| compound | system | method | remark | N<sub>s</sub>↑ − N<sub>s</sub>↓ in the atom's PAW sphere [electrons] | p spin population ρ<sub>p</sub> inside the atom's PAW sphere [electrons] | d contribution to the atomic spin moment inside the PAW sphere [electrons] |
|---|---|---|---|---|---|---|
| amorphous InGaZnO4 (cooled at 270 K/ps) | In atom (neighbours O at 2.06, 2.11, 2.16, 2.19 and 2.23 Å; nearest metal In at 3.22 Å; 4.35 Å from the defect) at an O vacancy (charge +1; the missing O was bonded to 3 In and 1 Ga; nearest metals In at 2.1 Å, In at 2.3 Å, Ga at 2.7 Å, In at 2.8 Å and In at 3.6 Å) | LAK on r2SCAN geometries | a learned potential made the glass; it may ionize in a larger cell; this form is never the stable one in HSE06 | 0.005 | 0.001 | 0.001 |